DFT results

Formula & Space group & System & Theory & Result & experiment \\
\hline
Cd4S2SeTe & P3m1 & -1% uniaxial strain along [0001] & PBE0 & calculated smallest direct gap 1.387 eV & - \\
alpha-cristobalite AlPO$_4$ & - & - & r²SCAN & formation energy -2.9 eV/atom & AlPO4 (phase not stated): formation enthalpy = -1733.8 kJ/mol (single crystal, 298 K) \\